Simulation summary

TiP (#225)
functional: DFT-PBEsol
net magnetization: 0.00 μB/atom

IrMo₂B₂ (#127)
functional: r2SCAN, from the optical spectrum
conduction-electron plasma energy: 3.72 eV

CsHICl (Pbcm)
functional: r2SCAN+rVV10
cell volume per atom: 35.0 Å3/atom

Na₂CO₃ (#15)
functional: DFT-r2SCAN
ε∞: 2.01
lowest optic-mode frequency ω_opt,min: 3 1/cm
highest Γ-point phonon frequency including LO–TO splitting: 1555 1/cm
polar coupling factor 1/ε(∞) − 1/ε(0): 0.296

CrP₄ (#15)
functional: DFT-r2SCAN
largest atomic magnetic moment: 1.54 μB
net magnetization: 0.00 T
Fermi-level spin polarization magnitude: 0.0 %
magnetic energy difference ΔE = E_other − EFM (lowest-energy other order): -5 meV per magnetic atom

ZnBeK₂As₂ (#59)
functional: r2SCAN+rVV10
enthalpy of formation: -0.56 eV atom⁻¹

NbSe₂Br₂ (#2)
functional: r2SCAN+rVV10
mass density: 5.23 g/cm^3
energy above the convex hull of competing phases: -17 meV per atom
cohesive energy per atom: 3.93 eV atom⁻¹

ThMgAsN (P4/nmm)
functional: DFT-r2SCAN
shear modulus μ: 42 GPa
Young's modulus: 106 GPa